Computed values

According to rev-vdW-DF2, SiCl on CsCl-type RuSi(110) with mixed Ru/Si termination (in-plane cell area 0.97 nm²) (remark: not checked against measurements) has an average formation energy per adsorbate at a coverage of 1.0 nm⁻², relative to gas-phase SiH4, HCl and H2 of -1.56 eV, an average formation energy per adsorbate at a coverage of 3.1 nm⁻², relative to gas-phase SiH4, HCl and H2 of -1.56 eV, an average formation energy per adsorbate at a coverage of 4.1 nm⁻², relative to gas-phase SiH4, HCl and H2 of -1.55 eV, an average formation energy per adsorbate at a coverage of 5.1 nm⁻², relative to gas-phase SiH4, HCl and H2 of -1.53 eV, an average formation energy per adsorbate at a coverage of 6.2 nm⁻², relative to gas-phase SiH4, HCl and H2 of -1.51 eV and an average formation energy per adsorbate at a coverage of 7.2 nm⁻², relative to gas-phase SiH4, HCl and H2 of -1.47 eV.
According to PBEsol ΔSCF on r²SCAN+rVV10 geometries, a surface Y atom (bonded to 5 O, and to Cl of the adsorbate; 0.8 Å below the adsorbate-free surface's top heavy atom; one of 3 alike) beside reacted MoO2Cl2 (split into ClMoO2 (on O and Y) and Cl (on Y)) on bare bixbyite Y2O3(111) (coverage 0.52 per nm²) (remark: its lab check passed, but had no case like this; its calibration, in a metal, may not carry over; other products may be lower; less sure for a transition metal in a compound) has an Y 3d5/2 binding energy (referenced to the vacuum level of the adsorbate-free surface, calibrated to one measured line) of 160.79 eV.
According to LDA on r²SCAN+rVV10 geometries, the Al(111)/w-Ga0.67Sc0.33N(0001)/Al(111) capacitor in short circuit (8 cation planes thick, ordered alloy with zigzag chains of the rarer cation, fcc Al strained to fit the film, single domain) (remark: the same calculation in r2SCAN+rVV10 missed its lab check; an electrode reconstructed; an interface reacted; includes any change in the interface's bonding) has a switching-induced shift of the electron injection barrier (P away from minus toward the electrode) of -0.21 eV.
At the rev-vdW-DF2//r²SCAN+rVV10 level, the reaction Ni* + NbF5(g) → [1 Nb in Ni's place, with 3 F adsorbed]* + NiF2(g) at a top Ni atom (originally bonded to 5 O) on NiO (100) surface, no adsorbates (surface area of 1.38 nm² per cell) (remark: not checked against measurements) shows a conversion-step reaction energy (negative = exothermic) of 0.97 eV.
At the DFT-PBEsol level, the band of the O-H stretch of OH bonded to two Hf (the 2nd highest in wavenumber of 3 such; 2 modes per cell) on amorphous HfO2 with 6.7 OH per nm² (1.2 nm² cell) (remark: not checked against measurements; one small patch, and a learned potential made the glass; rough, from few k-points) shows an infrared band strength per cell, summed over the two in-plane axes of 54 km/mol.
According to RPBE//rev-vdW-DF2, the CH3CH(C)NCHCNC(CH)CH2 adsorbate on Ni(111) (remark: the same calculation in rev-vdW-DF2 missed its lab check) has a formation energy w.r.t. CH4(g) + NH3(g) + H2(g) of 13.63 eV.
At the RPBE//r²SCAN+rVV10 level, initially bare Si0.5Ge0.5(100), with buckled dimers (p(2×2)), after adsorbing 3.3 HF per nm² (surface area of 1.23 nm² per cell) (remark: one random arrangement of the alloy; r2SCAN+rVV10 missed its lab check on level shifts) shows a ΔE_vac vs. the unmodified surface (referenced to the potential deep in the slab) of 0.47 eV.
According to PBEsol on HSE06 geometries, an O vacancy with 2 N in place of 2 O beside it (charge +2; 1.2 Å into the amorphous Al2O3 from the interface; nearest its centre are Al at 1.3 Å, N at 1.6 Å and N at 1.8 Å) in a stack of amorphous InGaZn4O7 with an amorphous Al2O3 overlayer (remark: atoms' shifts narrowly missed their lab check; one small model of the interface; includes a wider rearrangement of the stack) has a defect-induced initial-state ΔEB(Al 2p) for one atom at a distance of 1.3 Å from the defect center of 0.33 eV, a defect-induced initial-state ΔEB(Zn 2p) for one atom at a distance of 2.3 Å from the defect center of 0.13 eV, a defect-induced initial-state ΔEB(O 1s) for one atom at a distance of 2.4 Å from the defect center of 1.02 eV, a defect-induced initial-state ΔEB(Ga 2p) for one atom at a distance of 2.4 Å from the defect center of -0.46 eV, a defect-induced initial-state ΔEB(Zn 2p) for one atom at a distance of 2.7 Å from the defect center of 1.22 eV and a defect-induced initial-state ΔEB(O 1s) for one atom at a distance of 2.7 Å from the defect center of 1.67 eV.